[DFT (r2SCAN)] CsTeF₅ (space group Pnma, no. 62): K_0 = 13 GPa
[DFT (r2SCAN)] Ti₃TcZn₂ (space group P4/mmm, no. 123): Re(ε) at 633 nm = 12, Im(ε) at 633 nm = 23
[r²SCAN+rVV10] In₃PaSn₂Te₆ (space group C2/m, no. 12): average net Bader charge per In atom = 0.53 e, average net Bader charge per Pa atom = 1.82 e, average net Bader charge per Sn atom = 0.72 e, average net Bader charge per Te atom = -0.81 e
[DFT (r2SCAN)] Ti₂NiIr (space group Fm-3m, no. 225): 3d orbital population per Ti atom (occupied states) = 2.9, occupied Ti 3d band centre relative to E_F = -2.78 eV, 3d orbital population per Ni atom (occupied states) = 8.9, occupied Ni 3d band centre relative to E_F = -2.23 eV, 5d orbital population per Ir atom (occupied states) = 7.9, occupied Ir 5d band centre relative to E_F = -4.14 eV
[DFT (r2SCAN)] NaMnPaS₄ (space group Imma, no. 74): E(VB) − E(VB−1) in the spin channel of the valence-band maximum = 0.00 eV
[DFT (r2SCAN)] Zr5Ru6In (space group Immm), 99Ru Mössbauer spectrum: ⟨δ⟩ relative to Ru metal = -0.19 mm/s
[hybrid DFT (HSE06)] double perovskite La₂NiRuO₆: computed bandgap energy = 1.66 eV
[DFT (r2SCAN)] Pd7Pt4Ag (space group P-3m1) (remark: metallic, and in good metals electrons carry most of the heat): ratio of bulk modulus to shear modulus = 3.42, compressional wave velocity = 4.32 km s⁻¹, shear sound velocity = 1.98 km s⁻¹, v_m = 2.23 km s⁻¹, Debye temperature = 268 K, minimum phonon thermal conductivity = 0.75 W/m·K
[DFT (r2SCAN)] YFe₂Si₃ (space group Cmcm, no. 63): volume = 14.5 Å³/atom
[DFT (r2SCAN)] Fe₂RhCu (space group Cmmm, no. 65): PDOS(E_F) of iron 3d orbitals per eV per atom of Fe = 0.68, PDOS(E_F) of rhodium 4d orbitals per eV per atom of Rh = 0.34, PDOS(E_F) of copper 3d orbitals per eV per atom of Cu = 0.10
[r²SCAN+rVV10 shifted to the HSE06 gap] C₂₄H₁₆Cl₂CuN₂O₄ (space group P-1, no. 2): direct optical absorption onset E_onset at 1 μm⁻¹ = 4.17 eV, computed offset of the absorption onset above the band gap = 1.14 eV, direct optical absorption onset E_onset at 10 μm⁻¹ = 4.86 eV, direct absorption coefficient at 589 nm = 0.00 per μm, theoretical maximum power conversion efficiency of a 0.5 μm thick solar cell from direct absorption = 0.2 %
[r²SCAN+U] Ni2(O3)(SO4) (space group Pmn21): maximum local spin magnetic moment μ_spin within a sphere = 1.68 μB, energy of the lowest competing magnetic order relative to the lowest altermagnetic order = -2.0 meV per magnetic atom
[DFT (r2SCAN)] Cr2Ni3Pt3 (space group Pmmm): principal component of the electric field gradient at the chromium site = 0.66 ×10²¹ V/m², chromium electric field gradient (EFG) asymmetry parameter = 0.79, unsigned quadrupole coupling constant (QCC) of Cr = 2.40 MHz, highest-frequency Cr NQR line = 1.32 MHz
[r²SCAN+rVV10] C₁₈H₁₅Cl₂N₃O₂ (space group P-1, no. 2): formation energy = -0.07 eV atom⁻¹
[DFT (r2SCAN)] CaAu₆Sn₂ (space group P4/mmm, no. 123): wavelength at the reflectance minimum = 670 nm, reflectance at the dip = 57 %
[DFT (r2SCAN)] Sc₆IrGa₅ (space group Cmmm, no. 65): distance between the nearest scandium and iridium atoms = 2.82 Å, distance between the nearest scandium and gallium atoms = 2.85 Å
[r²SCAN+rVV10] C₃₆H₂₆N₈ (space group P-1, no. 2): distance between the nearest carbon and hydrogen atoms = 1.08 Å, distance between the nearest carbon and nitrogen atoms = 1.32 Å, C–C nearest-neighbor distance = 1.38 Å
[DFT (r2SCAN)] Hf₃Zr₃MnTe₂ (space group P-62m, no. 189): principal component of the electric field gradient at the tellurium site = -6.57 ×10²¹ V/m², tellurium electric field gradient (EFG) asymmetry parameter = 0.00
[DFT (r2SCAN)] Er2Mo2C3 (space group C2/m): Re(ε) at 633 nm = 4.3, Im(ε) at 633 nm = 14
[DFT (r2SCAN)] Hf₂NbB₂ (space group P4/mbm, no. 127): interband ε_2 at 0.5 eV = 63, interband ε_2 at 0.75 eV = 43, interband ε_2 at 1 eV = 38, interband ε_2 at 1.25 eV = 34, interband ε_2 at 1.5 eV = 20, interband ε_2 at 2 eV = 12
[DFT (r2SCAN)] CaLa₅In₆ (space group Cmmm, no. 65): unscreened Drude plasma energy = 3.08 eV, lowest of the three principal unscreened plasma energies = 2.90 eV, lowest bulk plasmon energy = 10.19 eV, −Re(ε)/Im(ε) at a wavelength of 633 nm = 0.19, α_s (opaque sample) = 39 %, visible transmittance T_vis at a film thickness of 10 nm = 21 %
[r²SCAN+rVV10] C₁₈H₁₃BrN₂O (space group P-1, no. 2): distance between the nearest hydrogen and nitrogen atoms = 1.01 Å, distance between the nearest carbon and hydrogen atoms = 1.08 Å, distance between the nearest carbon and nitrogen atoms = 1.16 Å, distance between the nearest carbon and oxygen atoms = 1.34 Å, C–C nearest-neighbor distance = 1.36 Å, distance between the nearest carbon and bromine atoms = 1.90 Å
[r²SCAN+U+rVV10] Fe₂Cl₃F (space group C2/m, no. 12): average net Bader charge per Fe atom = 1.42 e, average net Bader charge per Cl atom = -0.68 e, average net Bader charge per F atom = -0.81 e
[r²SCAN+rVV10] Na₃TlNp₂Te₆ (space group C2/m, no. 12): formation energy = -1.05 eV atom⁻¹